First-principles data

With GGA-PBEsol, we obtain for cubic Pt (platinum) in Fm-3m (under uniaxial tension along [100], all other stress components relaxed) (remark: sensitive to the electronic smearing; past the first instability in r2SCAN) a true stress σ at a tensile strain of 7.5% of 11.8 GPa, a true stress σ at a tensile strain of 10% of 15.4 GPa, a true stress σ at a tensile strain of 12.5% of 19.3 GPa, a true stress σ at a tensile strain of 15% of 23.0 GPa, a true stress σ at a tensile strain of 17.5% of 26.2 GPa and a true stress σ at a tensile strain of 20% of 28.4 GPa. Calculations on tetragonal SnO2 (tin dioxide) in P42/mnm (rutile-type, [110] uniaxial tension, all other stress components relaxed) with RPBE yield a true stress σ at a tensile strain of 1% of 2.68 GPa, a true stress σ at a tensile strain of 2.5% of 6.28 GPa, a true stress σ at a tensile strain of 5% of 11.2 GPa and a true stress σ at a tensile strain of 7.5% of 14.6 GPa. With GGA-PBEsol, we obtain for cubic PtAl2 (platinum dialuminide) in Fm-3m (CaF2-type lattice, uniaxial strain perpendicular to (100), no lateral (Poisson) relaxation) a true stress σ at a tensile strain of 18% of 21.6 GPa, a true stress σ at a tensile strain of 21% of 23.8 GPa and a true stress σ at a tensile strain of 24% of 25.6 GPa. With RPBE, we obtain for hexagonal BeO (beryllium oxide) in P63mc (wurtzite, uniaxial tension along [2-1-10], all other stress components relaxed) (remark: past the first instability in r2SCAN) a true stress σ at a tensile strain of 22.5% of 39.6 GPa, a true stress σ at a tensile strain of 25% of 40.0 GPa, a true stress σ at a tensile strain of 27.5% of 39.8 GPa and a true stress σ at a tensile strain of 30% of 39.1 GPa. With RPBE, we obtain for an ordered alloy with P substituting for 1 of 16 Mo atoms in Mo (molybdenum) in Im-3m (Mo15P cell in Pm-3m, no net charge, uniaxial-stress tension in [100], other stress components zero) a true stress σ at a tensile strain of 12.5% of 21.7 GPa, a true stress σ at a tensile strain of 13.8% of 21.5 GPa and a true stress σ at a tensile strain of 15% of 20.5 GPa. With GGA-PBEsol, we obtain for TiAl in P4/mmm (L10 structure, in uniaxial strain normal to (001), lateral lattice held) (remark: past the first instability in r2SCAN) a true stress σ at a tensile strain of 6% of 9.54 GPa, a true stress σ at a tensile strain of 9% of 13.4 GPa, a true stress σ at a tensile strain of 12% of 16.7 GPa, a true stress σ at a tensile strain of 15% of 19.5 GPa, a true stress σ at a tensile strain of 18% of 21.9 GPa and a true stress σ at a tensile strain of 21% of 24.0 GPa. Calculations on tetragonal RuO2 (ruthenium dioxide) in P42/mnm (rutile-type, [001] uniaxial tension, all other stress components relaxed) with GGA-PBEsol (remark: past the first instability in r2SCAN) yield a true stress σ at a tensile strain of 15% of 53.8 GPa, a true stress σ at a tensile strain of 17.5% of 57.2 GPa, a true stress σ at a tensile strain of 20% of 58.5 GPa, a true stress σ at a tensile strain of 21.2% of 57.9 GPa and a true stress σ at a tensile strain of 22.5% of 56.0 GPa. With r²SCAN, we obtain for orthorhombic HfSi2 (hafnium disilicide) in Cmcm (C49 structure with c < a < b, stretched along [010], all other stresses fully relaxed) a true stress σ at a tensile strain of 1% of 1.57 GPa, a true stress σ at a tensile strain of 2.5% of 3.82 GPa, a true stress σ at a tensile strain of 5% of 7.30 GPa, a true stress σ at a tensile strain of 7.5% of 10.3 GPa, a true stress σ at a tensile strain of 10% of 12.9 GPa and a true stress σ at a tensile strain of 12.5% of 15.3 GPa.